Simulation summary

Crystal	Case	Method	Remark	Result
H interstitial in a stack of monoclinic HfO2(010) between two Mo(110) electrodes	in m-HfO2, 7.6 Å from the electrode surface plane at interface 1, areal density 9.4×10¹³ cm⁻²	r2SCAN	one site in one model; only one void was searched; not checked against measurements	defect formation energy at the electrode Fermi level, referenced to H2 molecules 1.21 eV
Mg replacing Hf in the TiN(001)/m-HfO2(010)/TiN(001) stack with 7.5 additional O per square nanometre	7-fold O-coordinated site in m-HfO2, 3.1 Å from the electrode's outermost plane at interface 1, 9.4×10¹³ cm⁻²	r2SCAN	one site in one model; includes a wider rearrangement of the stack; not checked against measurements	formation energy at the electrode's Fermi level against hcp Mg and hcp Hf 3.20 eV